Computed values

r2SCAN+U+rVV10 gives TlTi2Cl8 (P-1) a computed band gap with spin-orbit coupling of 0.00 eV.